[GGA-PBEsol] Pb2SSe (Cm), neutral Pb vacancy (site 2 of 6), 36-atom cell, from the pure elements: energy of formation = 2.16 eV
[r²SCAN+rVV10] W2TiMoTe8 (Pmm2), neutral Cu interstitial, 24-atom cell, from the pure elements: energy of formation = 1.17 eV
[SOGGA] γ-brass Ag₉In₄, neutral silver antisite on the indium site (9-fold site), 52-site supercell, μ_Ag at the Ag-rich limit (remark: doubtful): energy of formation = -0.22 eV
[BEEF-vdW] Cd4Hg3S6Se (R3m), neutral Cd vacancy (site 2 of 4), 42-atom cell, from the pure elements (remark: doubtful: it includes the strain energy of another functional's geometry): energy of formation = 3.57 eV
[r²SCAN+D3(BJ)] TaSn₂Pt₂Se₁₀ (P3̄m1, no. 164), neutral fluorine interstitial, 45-atom supercell, elemental reference states: energy of formation = -2.73 eV
[AM05] Cs₂Hg₃Ge₂S₈ (P1̄, no. 2), neutral germanium vacancy, 30-atom supercell, elemental reference states (remark: doubtful: it includes the strain energy of another functional's geometry): energy of formation = 2.45 eV
[r²SCAN+D3(BJ)] Sc₃PTe (P1̄, no. 2), neutral scandium vacancy (site 1 of 3), 30-atom supercell, elemental reference states: energy of formation = 1.65 eV
[r²SCAN] Sn₄AsSeS₂ (P2/m, no. 10), neutral sulfur antisite on the arsenic site, 32-atom supercell, elemental reference states: energy of formation = -0.97 eV
[HSE] Y₂Pt₄CuGe₃ (P4̄m2, no. 115), neutral platinum vacancy (site 2 of 3), 30-atom supercell, elemental reference states (remark: doubtful: it includes the strain energy of another functional's geometry): energy of formation = 1.38 eV
[LAK] HfRhNiSn (F-43m), neutral Rh-on-Hf antisite, 32-atom cell, from the pure elements (remark: doubtful: it includes the strain energy of another functional's geometry): energy of formation = 1.54 eV
[SCAN+rVV10] In₄AlP₄Sb (Cm, no. 8), neutral interstitial aluminum, 30-atom supercell, elemental reference states (remark: doubtful: it includes the strain energy of another functional's geometry): energy of formation = 2.34 eV
[HSE] Zr₄NiSi₄ (C2/m, no. 12), neutral silicon vacancy (9-fold site), 27-atom supercell, elemental reference states (remark: doubtful: it includes the strain energy of another functional's geometry): energy of formation = 3.33 eV